DFT results

optB88-vdW//r²SCAN+rVV10 gives the reaction Ru(tmm)(CO)3 → Ru(tmm)(CO)2* + CO (Ru(tmm)(CO)3 = tricarbonyl(trimethylenemethane)ruthenium) at a full inhibitor layer of CF3COOH (bound by CF3COOH + OH* → C2O2F3* + H2O; 3.4 per nm²) on OH-terminated amorphous SiO2 (4.1 OH nm⁻²) (simulation cell cross-section 1.45 nm²) (remark: not checked against measurements; an unconfirmed saddle; one patch of a glass that a learned potential made; the slab has a lower form) a transition-state energy relative to the separated reactants of 1.37 eV, a surface reaction barrier starting from the adsorbed state of 2.14 eV and an inhibitor-induced shift in transition-state energy (inhibited minus uninhibited surface, each at its best site) of 0.66 eV.
ωB97M-V//r²SCAN+rVV10 predicts that the reaction [C4H7O2]* + MoO2Cl2 → Cl* + [C4H7O2]MoO2Cl at a full inhibitor layer of butanoic acid (bound by nPrCOOH + NH2* → C4H7O2* + NH3; 4.3 per nm²), less one molecule per cell, on NH2/NH-terminated amorphous Si3N4 (4.3 NH2/nm², 4.3 NH/nm²) (simulation cell cross-section 1.16 nm²) (remark: not checked against measurements; an unconfirmed saddle; its edge-sharing tetrahedra may be unusually reactive; one patch of a glass that a learned potential made; the slab has a lower form) has a transition-state energy relative to the separated reactants of 0.79 eV and a surface reaction barrier starting from the adsorbed state of 1.67 eV.
optB88-vdW//r²SCAN+rVV10 gives the reaction O-H* + MoO2Br2 → O-MoO2Br* + HBr at a full inhibitor layer of acetic acid (bound by AcOH + OH* → C2H3O2* + H2O; 5.4 per nm²) on OH-terminated amorphous Al2O3 (7.2 OH nm⁻²) (simulation cell cross-section 1.11 nm²) (remark: not checked against measurements; one patch of a glass that a learned potential made; the reference layer relaxed to a lower form; the slab has a lower form) a transition-state energy relative to the separated reactants of 0.80 eV, a surface reaction barrier starting from the adsorbed state of 1.69 eV, an inhibitor-induced shift in transition-state energy (inhibited minus uninhibited surface, each at its best site) of 1.74 eV and a reaction energy including product desorption, relative to the separated reactants of 0.98 eV.
optB88-vdW//r²SCAN+rVV10 predicts that the reaction [C2H5O]* + Hf(NEtMe)4 → NEtMe* + [C2H5O]Hf(NEtMe)3 (Hf(NEtMe)4 = tetrakis(ethylmethylamido)hafnium) at a full inhibitor layer of ethanol (bound by EtOH → C2H5O* + ½ H2; 4.7 per nm²) on bare Cu(111) (1.48 nm² cell) (remark: not checked against measurements; from a constrained structure, not a true saddle) has a transition-state energy relative to the separated reactants of -0.05 eV and a surface reaction barrier starting from the adsorbed state of 0.92 eV.
HSE06-D3(BJ)//r²SCAN+rVV10 gives the reaction Hf(NMe2)4 → HfC8H24N4(H)* (in which the surface's O-H bond parts, with what it took from the surface in brackets; Hf(NMe2)4 = tetrakis(dimethylamido)hafnium) at a full inhibitor layer of 1,2,4-triazole (bound by triazole + OH* → C2H2N3* + H2O; 4.2 per nm²) on OH-terminated amorphous HfO2 (6.7 OH nm⁻²) (simulation cell cross-section 1.19 nm²) (remark: not checked against measurements; one patch of a glass that a learned potential made) a transition-state energy relative to the separated reactants of -0.67 eV, a surface reaction barrier starting from the adsorbed state of 0.64 eV, an inhibitor-induced shift in transition-state energy (inhibited minus uninhibited surface, each at its best site) of 1.80 eV and a reaction energy from the separated reactants to the adsorbed products of -1.99 eV.
optB88-vdW//r²SCAN+rVV10 predicts that the reaction HfCl4 → HfCl3* + Cl* at a full inhibitor layer of trimethoxy(phenyl)silane (bound by SiPh(OMe)3 → SiC9H13O3* + ½ H2; 1.3 per nm²), less one molecule per cell, on W(110) (clean surface) (simulation cell cross-section 1.48 nm²) (remark: not checked against measurements) has a transition-state energy relative to the separated reactants of -2.70 eV, a surface reaction barrier starting from the adsorbed state of 0.07 eV, an inhibitor-induced shift in transition-state energy (inhibited minus uninhibited surface, each at its best site) of -0.26 eV and a reaction energy from the separated reactants to the adsorbed products of -2.76 eV.
r²SCAN+rVV10 predicts that the reaction [C5H6O2]H* + Ru(EtCp)2 → [C5H6O2]Ru(EtCp)* + EtCpH (Ru(EtCp)2 = bis(ethylcyclopentadienyl)ruthenium) at a full inhibitor layer of acetylacetone (enol) (bound by Hacac → C5H7O2* + ½ H2; 2.5 per nm²) on bare Ru(0001) (1.57 nm² cell) (remark: not checked against measurements) has a transition-state energy relative to the separated reactants of 2.02 eV, a surface reaction barrier starting from the adsorbed state of 2.96 eV, a reaction energy from the separated reactants to the adsorbed products of 0.94 eV and a reaction energy including product desorption, relative to the separated reactants of 2.41 eV.
HSE06-D3(BJ)//r²SCAN+rVV10 gives the reaction [C4H9S]* + MoO2Cl2 → Cl* + [C4H9S]MoO2Cl at a full inhibitor layer of butanethiol (bound by BuSH + OH* → C4H9S* + H2O; 4.1 per nm²), less one molecule per cell, on OH-terminated a-MoO3 (4.1 OH/nm²) as a model for molybdenum native oxide (simulation cell cross-section 1.46 nm²) (remark: not checked against measurements; from a constrained structure, not a true saddle; one patch of a glass that a learned potential made) a transition-state energy relative to the separated reactants of 0.37 eV and a surface reaction barrier starting from the adsorbed state of 1.41 eV.
optB88-vdW//r²SCAN+rVV10 predicts that the reaction Ru(EtCp)2 → C14H17Ru* + H* (by C-H scission; Ru(EtCp)2 = bis(ethylcyclopentadienyl)ruthenium) at a full inhibitor layer of acetic acid (bound by AcOH → C2H3O* + O* + ½ H2; 3.9 per nm²), less one molecule per cell, on Mo(110) (clean surface) (simulation cell cross-section 1.54 nm²) (remark: not checked against measurements) has a transition-state energy relative to the separated reactants of -0.18 eV, a surface reaction barrier starting from the adsorbed state of 1.19 eV, an inhibitor-induced shift in transition-state energy (inhibited minus uninhibited surface, each at its best site) of 2.31 eV and a reaction energy from the separated reactants to the adsorbed products of -0.40 eV.